DFT (PBEsol) run on pyrite iridium oxide, substitutional fluorine on the oxygen site, 1 in 16 finished: substitution energy = 0.5 eV
hybrid DFT (HSE06) run on Cu1 Ir2 Ta1 (space group P4/mmm), neutral tantalum-on-copper antisite, 32-atom cell, from the pure elements (remark: doubtful: it includes the strain energy of another functional's geometry) finished: E_f = -0.2 eV
r2SCAN+SOC run on tetratantalum hafnium pentacarbide (HfTa₄C₅) (space group I4/m), (001) facet, 8.9 Å film finished: electron work function = 3.4 eV
DFT (r2SCAN) run on PbPo (space group Fm-3m), (110) surface, 7.0 Å film finished: electron work function = 4.5 eV
WC run on Au6 In2 Sn1 (space group C2/m) finished: electronic DOS in a window of about ±0.2 eV centered on the Fermi energy = 0.313 states/eV per atom
DFT (r2SCAN) run on Ga1 Ru4 Y5(101) surface (space group P4/mmm), 13.3 Å film finished: calculated band gap = 0.0 eV
PET-MAD-S 1.6 (machine-learned potential) run on CuIn (space group I4/m), neutral He interstitial, 24-atom cell, In-rich finished: E_f = 1.0 eV
MS-PBEl run on Mg4HfSnO8 (space group F-43m), Bi substituting for Sn, 1 in 4 finished: total spin moment per cell = 0.999 μ_B, maximum local spin moment = 0.174 μ_B
PET-OMat-S (machine-learned potential) run on ZrTiGe2O8 (space group P2), Al substituting for Ge (site 1 of 2), 1 in 4 finished: substitution energy = -1.9 eV
hybrid DFT (HSE06) run on Pt1 W3 (space group Pm-3n) finished: electronic DOS in a window of about ±0.4 eV centered on the Fermi energy = 0.728 states/eV per atom
DFT (PBEsol) run on barium nickelate (BaNiO₃) (space group P6₃mc), substitutional silver on the nickel site, 1 in 6 finished: unit-cell parameter a = 5.600 angstrom, cell parameter along the c axis = 4.910 angstrom, average distance from the impurity site to the 6 nearest atoms = 2.078 angstrom, relative change in volume per atom = 2.920 %
r2SCAN+rVV10 run on B1 Ga4 In1 P6 (space group P3m1), neutral gallium-on-indium antisite, 48-atom cell, from the pure elements finished: E_f = -0.7 eV
TASK run on Sb1 Se1 Zr1(100) surface (space group Immm), 3.8 Å film finished: calculated band gap = 0.0 eV
PBEsol+U run on Na2 O3 Ti1(001) surface (space group C2/c), 7.5 Å film finished: EA = 1.2 eV
MS2 run on ordered Hf₀.₅Zr₀.₅Cr₂ (space group F-43m), substitutional scandium on the hafnium site, 1 in 4 finished: electronic DOS in a window of about ±0.4 eV centered on the Fermi energy = 0.878 states/eV per atom
DFT (r2SCAN) run on A15 Cr₃Rh, substitutional ruthenium on the rhodium site, 1 in 8 finished: unit-cell parameter a = 4.594 angstrom, average distance from the impurity site to the 12 nearest atoms = 2.552 angstrom, relative change in volume per atom = 0.028 %
hybrid DFT (HSE06) run on Bi4 Pt4 Ti3 (space group I-42m) finished: mean atomic volume = 22 Å^3/atom
DFT (r2SCAN) run on Ge2 Ru2 Sr1(001) surface (space group Fddd), 9.7 Å film finished: avg. NN distance rNN = 2.538 angstrom, film thickness (nucleus to nucleus) = 9.027 angstrom, minimum distance between any two atoms = 2.316 angstrom
SevenNet-0 (machine-learned potential) run on F6 Na1 Pd1 Tl2 (space group I4/mmm), neutral interstitial fluorine, 30-atom cell, from the pure elements (remark: doubtful) finished: E_f = -1.3 eV
hybrid DFT (HSE06) run on ordered ZnSe₀.₄Te₀.₆ (space group Imm2), neutral interstitial lithium, 30-atom cell, from the pure elements (remark: doubtful: it includes the strain energy of another functional's geometry) finished: E_f = 0.9 eV
r2SCAN+SOC run on Pt3 S2 Se3 Te1, sheet (remark: doubtful) finished: EA = 4.2 eV
DFT (r2SCAN) run on Al1 O6 Pb2 Ta1 (space group Fm-3m), neutral lead vacancy, 30-atom cell, from the pure elements finished: E_f = 4.5 eV
HSE12s run on As1 Se2 (space group C2/m), sheet, 2 layers finished: calculated Eg (direct) = 1.931 eV
hybrid DFT (HSE06) run on Cr1 V5 W2(100) surface (space group I4/mmm), 10.6 Å film finished: calculated band gap = 0.0 eV
hybrid DFT (HSE06) run on KNaWO2F4 (space group P4/nmm), neutral W-on-Na antisite, 36-atom cell (remark: doubtful) finished: calculated largest gap near EF = 1.362 eV
hybrid DFT (HSE06) run on Ba2 Cu3 O5(010) surface (space group Immm), 3.9 Å film (remark: doubtful) finished: electron work function = 2.6 eV
DFT-LDA run on bixbyite yttrium oxide finished: calculated largest gap near EF = 4.019 eV, calculated electronic gap between occupied and empty levels = 4.019 eV; vs experimental value: band gap = 5.6 eV (cubic)
DFT (r2SCAN) run on As1 Ga1 In4 Sb4(010) surface (space group Imm2), 9.0 Å film finished: avg. NN distance rNN = 2.720 angstrom, film thickness (nucleus to nucleus) = 7.880 angstrom, minimum distance between any two atoms = 2.615 angstrom
DFT (r2SCAN) run on Cu2 Ge1 Sn1 Y2(11-20) surface (space group P3m1), 6.5 Å film finished: electron work function = 4.1 eV
hybrid DFT (HSE06) run on Cu1 Fe1 O3 S1 Sr2(100) surface (space group P4/nmm), 5.8 Å film finished: maximum local spin moment = 4.043 μ_B
DFT (r2SCAN) run on Ge5 Sn1 (space group P2₁), substitutional antimony on the germanium site (site 5 of 5), 1 in 20 finished: substitution energy = 0.4 eV
DFT (PBEsol) run on Nb2 Ta9 (space group C2/m) finished: compression modulus = 203 GPa